Computed values

Within r2SCAN+rVV10 on r2SCAN geometries, one impact of a neutral 50 eV Kr atom on Si0.5Ge0.5(100)-(2×1), with one Cl on each dimer atom (incident along the normal, on a line that passes 0.53 Å from Cl 2.0 Å above the top and 1.22 Å from Ge at the top, slab at 0 K, at the moment of the greatest force on the projectile) (remark: not checked against measurements; one trajectory, not a mean) is found to have an E_pot − E_pot(slab at rest, projectile at ∞) of 16.93 eV.
Within r2SCAN+rVV10 on r2SCAN geometries, one impact of a neutral 50 eV Ar atom on fluorinated (1̄11) surface of monoclinic HfO₂, carrying 18.3 F per nm², after 4.6 exchanges per nm², each of an O for 2 F (θ = 0°, aim point 0.1 Å from the topmost Hf atom, impact parameters 1.35 Å to F at 1.2 Å above the top and 1.67 Å to F at 1.0 Å above the top, T = 0 K, at peak force on the projectile) (remark: not checked against measurements; one trajectory, not a mean) is found to have an E_pot − E_pot(slab at rest, projectile at ∞) of 33.87 eV.
Within r2SCAN+rVV10 on r2SCAN geometries, one impact of a neutral 25 eV H atom on unsupported monolayer h-BN (incident along the normal, on a line that passes 0.71 Å from B at the top and 0.73 Å from N at the top, slab at 0 K, at the moment of the greatest force on the projectile) (remark: not checked against measurements; one trajectory, not a mean) is found to have an E_pot − E_pot(slab at rest, projectile at ∞) of 10.48 eV.
Within r2SCAN+rVV10 on r2SCAN geometries, one impact of a neutral 25 eV Ar atom on GaN(0001) partially Cl-terminated, 3 Cl to every 4 top-layer Ga (along the surface normal, aimed 0.1 Å off the outermost atom (Cl), line of flight 0.13 Å from Cl located 2.1 Å above the top and 0.40 Å from Ga at the top, substrate at 0 K, at maximum projectile force) (remark: not checked against measurements; one trajectory, not a mean) is found to have an E_pot − E_pot(slab at rest, projectile at ∞) of 13.34 eV.
One impact of a neutral 25 eV Ar atom on Si(111), with one Cl on each top Si atom (incident along the normal, on a line that passes 1.72 Å from Cl 2.1 Å above the top and 1.72 Å from Si at the top, slab at 0 K, at the moment of the greatest force on the projectile) was studied in PBEsol on r2SCAN geometries (remark: not checked against measurements; one trajectory, not a mean), where its E_pot − E_pot(slab at rest, projectile at ∞) equals 12.03 eV.
Within r2SCAN+rVV10 on r2SCAN geometries, one impact of a neutral 25 eV Ar atom on pristine Ru(0001) (perpendicular impact, aimed 0.77 Å laterally from a surface Ru at the very top and 1.30 Å from a deeper Ru 2.0 Å beneath the top, 0 K slab, at the instant of greatest force on the projectile) (remark: not checked against measurements; one trajectory, not a mean) is found to have an E_pot − E_pot(slab at rest, projectile at ∞) of 15.39 eV.
One impact of a neutral 75 eV Ar atom on monolayer MoS₂ (normal incidence, aimed 0.1 Å from the highest atom (S), path passing 0.10 Å from S at the top and 1.73 Å from Mo 1.6 Å below the top, slab at 0 K, at peak force on the projectile) was studied in r2SCAN+rVV10 on r2SCAN geometries (remark: not checked against measurements; one trajectory, not a mean), where its E_pot − E_pot(slab at rest, projectile at ∞) equals 34.27 eV.
Within DFT (r2SCAN), one impact of a neutral 50 eV Ar atom on amorphous SiO₂ with 2.1 OSiMe3 and 2.1 OH groups per nm² (θ = 0°, aim point 0.1 Å from the topmost Si atom, impact parameters 1.55 Å to H at 1.8 Å above the top and 1.67 Å to H at 1.9 Å above the top, T = 0 K, at peak force on the projectile) (remark: not checked against measurements; one trajectory, not a mean; a learned potential made the glass) is found to have an E_pot − E_pot(slab at rest, projectile at ∞) of 26.32 eV.